F on O's site in a stack of orthorhombic Hf0.5Zr0.5O2 between TiN(111) electrodes with 5.6 more O per nm², 1.3 Å from the electrode's outer plane at interface 2, at a site bonded to 3 Ti + 1 Zr, 6.3×10¹³ per cm² by GGA-PBEsol (remark: one site in one model; not checked against measurements) → formation energy at the electrode's Fermi level (against F2 molecules and O2 molecules) 0.96 eV
gas-phase ion-pair formation e⁻ + SiH3(NMe2) → SiH3⁻ + NMe2⁺ + e⁻ by r2SCAN-D4//ωB97X-D3(BJ) (remark: not checked against measurements; a ground state's spin is unsure; the ion is taken intact, though it has a lower isomer) → thermochemical threshold energy at 0 K 10.78 eV